Calculated properties

When trigonal KMnVF6 (space group P312) is calculated with PBEsol+DMFT, the maximum PM-phase persistent d-shell moment is 4.920 μB and the max. d-shell μ_inst is 4.928 μB.
We ran PBEsol+DMFT on SrMnSn (space group P4/nmm) (at 1 GPa) and found that its maximum PM-phase persistent d-shell moment is 4.684 μB and its max. d-shell μ_inst is 4.722 μB.
We ran PBEsol+DMFT on orthorhombic Sc3Mn2IrSnGe2 (space group Amm2) (+4.5% uniaxial strain along [010]) and found that its maximum PM-phase persistent d-shell moment is 3.056 μB and its max. d-shell μ_inst is 3.313 μB.
We ran PBEsol+DMFT on tetragonal V5Se4 (space group I4/m) (+0.75% biaxial strain in the (001) plane) and found that its maximum PM-phase persistent d-shell moment is 0.391 μB, its max. d-shell μ_inst is 1.947 μB and its quasiparticle mass enhancement 1/Z is 1.424.
When tetragonal Cr3FeCo4 (space group I4/mmm) (+3% biaxial strain in the (001) plane) is calculated with PBEsol+DMFT, the maximum PM-phase persistent d-shell moment is 1.228 μB, the max. d-shell μ_inst is 2.125 μB and the quasiparticle mass enhancement 1/Z is 1.924.
When tetragonal Pt2PdFe9 (space group P4/mmm) (-1% uniaxial strain along [001]) is calculated with PBEsol+DMFT, the maximum PM-phase persistent d-shell moment is 2.107 μB and the max. d-shell μ_inst is 2.540 μB.
When trigonal PbFe2Cl6 (space group P-31m) (on the lattice of PbMn2Cl6) is calculated with PBEsol+DMFT, the maximum PM-phase persistent d-shell moment is 3.878 μB and the max. d-shell μ_inst is 3.895 μB.
We ran PBEsol+DMFT on Ru5Al2 (space group R-3m) and found that its maximum PM-phase persistent d-shell moment is 0.915 μB and its max. d-shell μ_inst is 1.771 μB.
When tetragonal Mg2HfZrRh2Ga2 (space group P-4m2) (P-4m2 order with 33% unlike pairs) is calculated with PBEsol+DMFT, the maximum PM-phase persistent d-shell moment is 0.037 μB, the max. d-shell μ_inst is 1.196 μB and the quasiparticle mass enhancement 1/Z is 1.035.
When MnNi3Se2S2 (space group Cmm2) (on the lattice of CoNi3Se2S2) is calculated with PBEsol+DMFT, the maximum PM-phase persistent d-shell moment is 0.172 μB, the max. d-shell μ_inst is 2.026 μB and the quasiparticle mass enhancement 1/Z is 1.333.
We ran PBEsol+DMFT on tetragonal HfTiNbSn (space group P4mm) and found that its maximum PM-phase persistent d-shell moment is 0.115 μB, its max. d-shell μ_inst is 1.730 μB and its quasiparticle mass enhancement 1/Z is 1.106.
When tetragonal La2RhPdB2N2 (space group P-4m2) is calculated with PBEsol+DMFT, the maximum PM-phase persistent d-shell moment is 0.027 μB, the max. d-shell μ_inst is 1.216 μB and the quasiparticle mass enhancement 1/Z is 1.016.
We ran PBEsol+DMFT on monoclinic Fe2Pt5Ni3 (space group C2/m) and found that its maximum PM-phase persistent d-shell moment is 2.651 μB and its max. d-shell μ_inst is 2.854 μB.
We ran PBEsol+DMFT on RuCo5Cu2 (space group Immm) and found that its maximum PM-phase persistent d-shell moment is 0.967 μB, its max. d-shell μ_inst is 1.670 μB and its quasiparticle mass enhancement 1/Z is 2.517.
When hexagonal Zr6PdSe2 (space group P-62m) is calculated with PBEsol+DMFT, the maximum PM-phase persistent d-shell moment is 0.025 μB, the max. d-shell μ_inst is 0.892 μB and the quasiparticle mass enhancement 1/Z is 1.003.
We ran PBEsol+DMFT on cubic WRu (space group Pm-3m) (on the lattice of TiRu) and found that its maximum PM-phase persistent d-shell moment is 0.344 μB, its max. d-shell μ_inst is 1.554 μB and its quasiparticle mass enhancement 1/Z is 1.258.
We ran PBEsol+DMFT on MnCo3Pt2Ni2 (space group P-4m2) and found that its maximum PM-phase persistent d-shell moment is 3.667 μB and its max. d-shell μ_inst is 3.814 μB.
We ran PBEsol+DMFT on cubic TiRhCoCd (space group F-43m) and found that its maximum PM-phase persistent d-shell moment is 0.146 μB, its max. d-shell μ_inst is 1.594 μB and its quasiparticle mass enhancement 1/Z is 1.324.
When MnFe3 (space group Pmma) is calculated with PBEsol+DMFT, the maximum PM-phase persistent d-shell moment is 1.628 μB and the max. d-shell μ_inst is 2.465 μB.
When orthorhombic Zr2PtNi (space group Amm2) is calculated with PBEsol+DMFT, the maximum PM-phase persistent d-shell moment is 0.026 μB, the max. d-shell μ_inst is 1.046 μB and the quasiparticle mass enhancement 1/Z is 1.049.
When orthorhombic Tl2FeSe2 (space group Ibam) is calculated with PBEsol+DMFT (remark: not the ground state), the maximum PM-phase persistent d-shell moment is 3.721 μB and the max. d-shell μ_inst is 3.773 μB.
We ran PBEsol+DMFT on Fe3Sn (space group P63/mmc) (+0.5% biaxial strain in the (10-10) plane) and found that its maximum PM-phase persistent d-shell moment is 1.711 μB, its max. d-shell μ_inst is 2.278 μB and its quasiparticle mass enhancement 1/Z is 4.377.
When cubic Nb6GaBi (space group Pm-3) is calculated with PBEsol+DMFT, the maximum PM-phase persistent d-shell moment is 0.158 μB, the max. d-shell μ_inst is 1.742 μB and the quasiparticle mass enhancement 1/Z is 1.129.
We ran PBEsol+DMFT on WFe5 (space group P-62m) and found that its maximum PM-phase persistent d-shell moment is 0.439 μB, its max. d-shell μ_inst is 1.849 μB and its quasiparticle mass enhancement 1/Z is 1.536.
When tetragonal CaNiSb2 (space group P4/nmm) is calculated with PBEsol+DMFT, the maximum PM-phase persistent d-shell moment is 0.069 μB, the max. d-shell μ_inst is 0.950 μB and the quasiparticle mass enhancement 1/Z is 1.200.
When NiAg (space group Pmma) is calculated with PBEsol+DMFT, the maximum PM-phase persistent d-shell moment is 0.428 μB, the max. d-shell μ_inst is 1.002 μB and the quasiparticle mass enhancement 1/Z is 2.985.
We ran PBEsol+DMFT on BaMn2Al2 (space group I4/mmm) (on the lattice of BaMn2Sn2) and found that its maximum PM-phase persistent d-shell moment is 3.639 μB and its max. d-shell μ_inst is 3.751 μB.
When orthorhombic Ti3Pt3Ge2Si (space group Imm2) (-1.6% biaxial strain in the (001) plane) is calculated with PBEsol+DMFT, the maximum PM-phase persistent d-shell moment is 0.037 μB and the max. d-shell μ_inst is 1.575 μB.
When tetragonal Co3Pt2Pd5 (space group P4/mmm) is calculated with PBEsol+DMFT, the maximum PM-phase persistent d-shell moment is 1.846 μB and the max. d-shell μ_inst is 1.994 μB.
We ran PBEsol+DMFT on tetragonal Sr2Rh4NiBi3 (space group P-4m2) (on the lattice of Sr2Rh4NiSb3) and found that its maximum PM-phase persistent d-shell moment is 0.367 μB, its max. d-shell μ_inst is 1.129 μB and its quasiparticle mass enhancement 1/Z is 1.489.
When monoclinic Sr2MnWO6 (space group P21/c) is calculated with PBEsol+DMFT (remark: not the ground state), the maximum PM-phase persistent d-shell moment is 4.797 μB and the max. d-shell μ_inst is 4.818 μB.
We ran PBEsol+DMFT on Hf4Nb4Mo (space group I4/mmm) and found that its maximum PM-phase persistent d-shell moment is 0.161 μB, its max. d-shell μ_inst is 1.753 μB and its quasiparticle mass enhancement 1/Z is 1.076.